[RPBE] Zr diffusion along the Σ3(111)[1-10] symmetric tilt GB in fcc Cu (remark: the same calculation in r2SCAN missed its lab check): Arrhenius activation energy for diffusion along [1-10], including any point-defect formation term = 1.33 eV, Arrhenius activation energy for diffusion along [11-2], including any point-defect formation term = 1.33 eV, activation energy difference relative to bulk diffusion, along the easiest direction = -0.05 eV, activation energy in the easiest direction minus the bulk value, plus the segregation energy = -0.02 eV
[PBEsol] Si GB diffusion, Σ5 (001) twist boundary in fcc Ir (remark: the same calculation in r2SCAN missed its lab check): Arrhenius activation energy for diffusion along [310], including any point-defect formation term = 2.30 eV, Arrhenius activation energy for diffusion along [-130], including any point-defect formation term = 2.30 eV
[PBEsol] Nb self-diffusion along the Σ5 (210)[001] symmetric tilt grain boundary in bcc Nb (remark: the same calculation in r2SCAN missed its lab check; may depend on the cell's width): Arrhenius activation energy for diffusion along [1-20], including any point-defect formation term = 2.52 eV, activation energy difference relative to bulk diffusion, along the easiest direction = -2.46 eV
[RPBE] lateral In transport along the coincidence interface of the (111) face of Cu with the Si-terminated (111) face of 3C-SiC, 13:9 heterointerface supercell, azimuthal angle 13.9°, misfit strain of -1.4% and -1.4% accommodated in SiC (remark: the same calculation in r2SCAN missed its lab check; an idealized interface): Arrhenius activation energy for diffusion along [-101], including any point-defect formation term = 1.33 eV, Arrhenius activation energy for diffusion along [1-21], including any point-defect formation term = 1.33 eV, activation energy difference relative to bulk diffusion, along the easiest direction = -0.14 eV, activation energy in the easiest direction minus the bulk value, plus the segregation energy = -0.28 eV
[PBEsol] Mn diffusion along the coincidence interface of Cu(111) with N-terminated WC-type TaN(0001), 4:3 heterointerface supercell, azimuthal angle 30°, misfit strain of -0.6% and -0.6% accommodated in TaN (remark: the same calculation in r2SCAN missed its lab check; an idealized interface): Arrhenius activation energy for diffusion along [-101], including any point-defect formation term = 1.41 eV, Arrhenius activation energy for diffusion along [1-21], including any point-defect formation term = 1.41 eV, activation energy difference relative to bulk diffusion, along the easiest direction = -0.62 eV, activation energy in the easiest direction minus the bulk value, plus the segregation energy = -1.63 eV
[r2SCAN] Ag migration along the fcc Rh Σ11 (113)[1-10] symmetric tilt GB (remark: this method missed its lab check): Arrhenius activation energy for diffusion along [1-10], including any point-defect formation term = 2.51 eV, Arrhenius activation energy for diffusion along [33-2], including any point-defect formation term = 3.29 eV, activation energy difference relative to bulk diffusion, along the easiest direction = -0.95 eV, activation energy in the easiest direction minus the bulk value, plus the segregation energy = -1.31 eV